Calculated properties

InMe3 adsorbed on bare 4H-SiC(11-20), coverage 0.93 per nm², reacted: split into InCH3 (on C and Si), CH3 (on Si) and CH3 (on C), 2 In-C bonds opened; r2SCAN+rVV10 (remark: this method missed its lab check; other products may be lower); reactive adsorption energy from the gas (negative if exothermic) -5.30 eV
amorphous In-Ga-O with In:Ga = 1:5, O atom (of a hydroxyl; neighbours Ga at 2.00 Å (which has 5 O), In at 2.22 Å (6 O), In at 2.32 Å (5 O); H at 0.991 Å; 0.99 Å from the defect) at interstitial H (charge +1; as a hydroxyl; nearest metals Ga at 2.5 Å, Ga at 2.6 Å, In at 2.8 Å, Ga at 2.8 Å and In at 2.9 Å); HSE06 on r2SCAN geometries (remark: such values missed their lab check; a learned potential made the glass); ¹⁷O QCC (C_Q) -5.01 MHz; EFG asymmetry parameter η 0.81